compound & system & method & remark & adsorption energy (negative if bound) [eV] \\
\hline
TiCp2Cl2 adsorbed on α-cristobalite SiO2(101) with 4.9 single silanols per nm² & coverage 0.61 per nm², intact & ωB97M-V//r2SCAN+rVV10 & the same calculation in r2SCAN+rVV10 missed its lab check & -1.02 \\